Computed values

| compound | space group | case | functional | result |
|---|---|---|---|---|
| beta-Ga2O3 | C2/m | interstitial Au | r²SCAN | distance from the Au atom to its nearest neighbour, O (charge +3) 1.96 Å; distance from the Au atom to its nearest neighbour, O (charge +1) 1.98 Å |
| monoclinic HfO2 | P21/c | Au on Hf's site | HSE | distance from the Au atom to its nearest neighbour, O (charge +1) 1.94 Å; displacement of the Au atom from the lattice site (charge +1) 0.28 Å; distance from the Au atom to its nearest neighbour, O (charge -1) 1.93 Å; displacement of the Au atom from the lattice site (charge -1) 0.77 Å; distance from the Au atom to its nearest neighbour, O (charge -2) 2.04 Å; displacement of the Au atom from the lattice site (charge -2) 0.70 Å |